formula & symmetry & case & method & number of gallium vacancies remaining & number of antimony vacancies remaining & final count of defect atoms (interstitials + shifted atoms + antisites) & like-atom replacement count & final displacement of the primary knock-on atom [angstrom] \\
\hline
GaSb & F-43m & recoiling Sb atom, bonded to 4 Ga, 144-atom cell at 0 K, kicked along [0.75 0.4 1], 54° from pointing at a bonded neighbour, on a line that passes 1.4 Å from the Sb atom 4.1 Å ahead, one trajectory after a recoil of 14.3 eV & r2SCAN molecular dynamics & 1 & 0.00 & 2 & 0.00 & 5.1 \\